| Formula | Symmetry | System | Theory | Remark | Result |
|---|---|---|---|---|---|
| monoclinic Ga2Se3(0 1 0) slab | - | 18.0 Å thick film | PET-OMAD-S+D3(BJ) (machine-learned potential) | - | γ_surf 0.63 J/m² |
| Pt2SSe3 | P3m1 | P substituting for S, 1 in 4 | PET-MAD-S 1.6 (machine-learned potential) | doubtful: it includes the strain energy of another functional's geometry | energy of substitution 0.34 eV |
| rhombohedral ordered Mg0.8Zn0.2O | R-3m, No. 166 | substitutional nitrogen impurity at the oxygen site (site 3 of 3), 1-in-20 replacement | r2SCAN | doubtful: it includes the strain energy of another functional's geometry | energy of substitution 5.36 eV |
| rhombohedral Bi3Se4 | R-3m, No. 166 | - | PBE+D4 | - | density of electronic states g(E) within roughly 0.2 eV on either side of the Fermi level 0.390 states/eV per atom |